r2SCAN+U+rVV10 run on Br2MoO (space group P42/mcm, No. 132) finished: formation energy = -1.17 eV per atom
r2SCAN+rVV10 run on Bi2Se5Si (space group C2/m, No. 12) finished: density = 6.28 g/cm³, energy above competing phases = 147 meV/atom, cohesive energy = 3.24 eV/atom